PET-OMat-S (machine-learned potential) predicts that CsRb₄Br₅ (space group I4/mmm) has a C44 of 3.97 GPa, a Poisson's ratio νH in the Hill approximation of 0.281, an aggregate compressional wave velocity VP of 2.462 km/s, a transverse wave speed cT in a polycrystalline solid of 1.360 km/s and a θD from elastic constants of 126.9 K.